Computed values

We ran PBE+D3(BJ) on a 2D form of Sn2GeSe6 [C2/m] (1 monolayer) and found that its electron affinity χ is 5.4 eV.
We ran GGA-PBE on the (11-20) surface plane of Pb4SnS2Se3 [R-3m] (8.6 Å slab) and found that its E_vac − E_VBM is 4.5 eV.
We ran PBE+D3(BJ) on Fe substituting for Mo in MoVS4 [P-6m2] (1 in 4) and found that its lattice parameter a is 3.134 angstrom, its cell length c is 11.69 angstrom, its ⟨d⟩ from the doped site to its 6 NNs is 2.300 angstrom and its atomic volume change ΔΩ/Ω0 is -1.588 %.
We ran r2SCAN meta-GGA on Ta3WMo2 [Amm2] and found that its formation energy per atom is -0.1 eV per atom.
When the (11-20) surface plane of ordered FeSe0.5Te0.5 [P-6m2] (5.8 Å slab) is calculated with PW91, the net magnetic moment μ is 0.9 μB per atom.
When a neutral Zr monovacancy (V_Zr) (site 1 of 2) in ordered Zr0.5Ti0.5N [Cmmm] (pure-element reservoirs, 32-atom supercell) is calculated with SCAN (remark: doubtful: it includes the strain energy of another functional's geometry), the formation enthalpy is 2.8 eV.
When HfTiGe2Si2 [C2] is calculated with GGA-PBEsol, the DOS within ~0.4 eV of EF is 0.338 states/eV per atom.
When alpha-NiS [P63/mmc] is calculated with r2SCAN meta-GGA, the lattice parameter a is 3.413 angstrom, the cell length c is 5.215 angstrom, the mass density is 5.730 g/cm³, the mean NN distance is 2.363 angstrom and the shortest interatomic distance is 2.363 angstrom. In experiments on it, a = 9.616 Å (hexagonal) and the density is 5.5 g/cm³ (NiAs type).